Simulation summary

Within r2SCAN+rVV10, tetragonal P42/nmc HfO2 with La substituting 6.25% of the cation sites and charge-compensating vacancies on 1.56% of the O sites (εxx = εyy = 0% referred to the polar phase's (111) plane, this phase's own lowest-energy orientation, one SQS realization, Hf30La2O63) (remark: the tetragonal cell is distorted, and is tetragonal only on average) is found to have an effective coordination number of La of 7.8, a mean bond length of La of 2.449 Å, an effective coordination number of Hf of 6.6, a mean bond length of Hf of 2.133 Å, an effective coordination number of O of 3.3 and a mean bond length of O of 2.143 Å.
vacancy-compensated La-doped HfO2 in the antipolar Pbca structure, 12.5% La on cation sites, 3.12% V_O on O sites (σ = 0, single SQS configuration, Hf28La4O62) was studied in r2SCAN+rVV10, where its effective coordination number of La equals 7.0, its mean bond length of La equals 2.419 Å, its effective coordination number of Hf equals 6.5, its mean bond length of Hf equals 2.128 Å, its effective coordination number of O equals 3.2 and its mean bond length of O equals 2.139 Å.
La-doped polar orthorhombic Hf0.5Zr0.5O2 (Pca2₁) with La on 6.25% of cation sites and charge-compensating vacancies on 1.56% of O sites (εxx = εyy = +3% referred to the polar phase's (111) plane, this phase's own lowest-energy orientation, one SQS realization, Hf15Zr15La2O63) was studied in r2SCAN+rVV10, where its effective coordination number of La equals 6.6, its mean bond length of La equals 2.420 Å, its effective coordination number of Hf equals 6.5, its mean bond length of Hf equals 2.141 Å, its effective coordination number of Zr equals 6.2 and its mean bond length of Zr equals 2.144 Å.
Within r2SCAN+rVV10, tetragonal Hf0.5Zr0.5O2 in P42/nmc with La at 6.25% and Ce at 3.12% of the cation sites and O vacancies at 1.56% of the O sites for charge neutrality (σ = 0, single SQS configuration, Zr15Hf14La2CeO63) is found to have an effective coordination number of La of 7.8, a mean bond length of La of 2.424 Å, an effective coordination number of Hf of 6.5, a mean bond length of Hf of 2.131 Å, an effective coordination number of Zr of 6.8 and a mean bond length of Zr of 2.164 Å.